Simulation summary

compound	space group	functional	result
nickel silicide NiSi<sub>2</sub>	Cmce	r²SCAN	L* value 74; a* 1; CIE b* -2; C*<sub>ab</sub> 2
C<sub>11</sub>H<sub>8</sub>O<sub>4</sub>	P-1	r2SCAN+rVV10	elastic constant C<sub>44</sub> 15.8 GPa; elastic constant C<sub>55</sub> 8.4 GPa; elastic constant C<sub>66</sub> 10.1 GPa; elastic constant C<sub>14</sub> 2.3 GPa; elastic constant C<sub>15</sub> 0.5 GPa; elastic constant C<sub>16</sub> -0.2 GPa
Ba<sub>3</sub>Yb<sub>2</sub>O<sub>5</sub>Cl<sub>2</sub>	I4/mmm	r²SCAN	density of states effective mass for electrons 19 m0; effective DOS N<sub>c</sub> (T = 300 K) 2e+21 cm^-3; spacing of the two lowest conduction bands in the spin channel of the CBM 0.00 eV; effective mass of a hole (m*<sub>h</sub>) 4.7 m0; hole density-of-states effective mass 5.0 m0; hole effective density of states (Nv) at room temperature 2.8e+20 cm^-3
Pd<sub>4</sub>SiAs	Pnma	r²SCAN	average volume of palladium atoms by Bader partitioning 15.9 Å³; average volume of silicon atoms by Bader partitioning 10.1 Å³; average volume of arsenic atoms by Bader partitioning 15.8 Å³